First-principles data

Pb₄MgS₂Se₃ (#166) by BEEF-vdW (remark: doubtful: it includes the strain energy of another functional's geometry) -> formation energy -0.71 eV/atom
MnRhCl₆ (#5), spins parallel by DFT (PBEsol) -> net magnetic moment 0.50 μB/atom
MnPtPdCu (F-43m) by DFT (r2SCAN) (remark: not the ground state) -> net magnetic moment 1.14 μB/atom
ZrVS₃Se (#6), +1.5% uniaxial strain along [010] by MS-B86bl -> net magnetic moment 0.17 μB/atom
Cu3AsTe4 (Pmn21), +1.5% biaxial strain in the (001) plane by PBEsol+D3 -> density of states within about 0.4 eV of the Fermi level 0.513 states/eV per atom
LiLa₂CuO₂S₂ (#115) by SevenNet-l3i5 (machine-learned potential) -> shear modulus (Hill average) 36.04 GPa, Young's modulus (Hill average) 93.58 GPa, elastic constant C11 154.5 GPa, elastic constant C12 50.86 GPa, elastic constant C13 53.59 GPa, elastic constant C33 91.49 GPa
NbCoNi₂Al₄ (#123) by WC -> net magnetic moment 0.11 μB/atom
Ba₃GeSe₄ (#123), on the lattice of Ba3GeS4 by DFT (r2SCAN) -> hole mass (harmonic mean over directions) 0.276 m_e, median energy of the optical transitions 3.855 eV
Y₆ScGaN₈ (#10), +1.5% biaxial strain in the (001) plane by DFT (r2SCAN) -> lattice constant a 5.997 Å, lattice constant b 3.422 Å, lattice constant c 11.03 Å, density 5.653 g/cm³, mean distance to the nearest neighbour 2.372 Å, shortest distance from Sc to its first shell of neighbours 2.312 Å
Sr₂CoIn₂O₆ (#12) by DFT (r2SCAN) -> largest spin moment on one atom 2.666 μB
MgCd₂Te₃ (#21), C222 order with 13% unlike pairs by WC (remark: doubtful: it includes the strain energy of another functional's geometry) -> energy relative to the C2 order -1.452 meV/atom
La₂TaPt₄Si₃ (#115) by PET-OMat-S (machine-learned potential) -> shear modulus (Hill average) 44.96 GPa, Young's modulus (Hill average) 122.0 GPa, elastic constant C11 206.5 GPa, elastic constant C12 83.82 GPa, elastic constant C13 126.3 GPa, elastic constant C33 190.6 GPa